single Ar atom inserted into amorphous Ta36Si14N50, in one cell, at the highest saddle of the easiest endless path, with nearby atoms N 2.45, N 2.46, Ta 2.52, N 2.54, N 2.56, Ta 2.58, Ta 2.64, Ta 3.09 Å away; DFT-r2SCAN (remark: a learned potential made the glass); Bader charge of Ar: -0.09 e; rough partial volume of Ar: 25.3 Å³; largest displacement of a host atom (one of Ta): 1.30 Å
As2Se3 in non-crystalline form, one Ar atom, at one cell's lowest site, centred 2.79 Å from the nearest atom of the undisturbed glass, closest contact Ar to Se 3.57 Å, at rest; r2SCAN+rVV10 (remark: a learned potential made the glass); Bader charge of Ar: -0.03 e; largest displacement of an atom of the glass: 2.74 Å; strain energy of the glass: 0.09 eV; strain energy that stays once the gas is removed: 0.07 eV
cubic Pd (Fm-3m, #225), Ar interstitial (Ar_i), another low site, Ar takes a site of Pd and pushes that atom out, Ar next to 13 Pd, host Pd displaced off the lattice sites, 0.06 Å from the nearest ideal Pd site; DFT-r2SCAN (remark: run without spin, though r2SCAN would give the crystal moments); Bader charge of Ar: -0.06 e; Bader volume of Ar: 15.3 Å³
LaAlO3 in non-crystalline form, one Ar atom, at one cell's bottleneck, in a ring of 3 Al, 2 La and 5 O atoms, centred 1.95 Å from the nearest atom of the undisturbed glass, closest contact Ar to O 2.56 Å, at the transition state; r2SCAN+rVV10 (remark: a learned potential made the glass; bonds of the glass change); Bader charge of Ar: -0.04 e; largest displacement of an atom of the glass: 1.74 Å; strain energy of the glass: 1.59 eV; strain energy that stays once the gas is removed: 0.46 eV
ZrSiO4 in non-crystalline form, one Ar atom, at one cell's bottleneck, in a ring of 3 Zr, 3 Si and 6 O atoms, centred 0.77 Å from the nearest atom of the undisturbed glass, closest contact Ar to O 2.54 Å, at the transition state; r2SCAN+rVV10 (remark: a learned potential made the glass; bonds of the glass change); Bader charge of Ar: -0.03 e; largest displacement of an atom of the glass: 1.92 Å; strain energy of the glass: 2.72 eV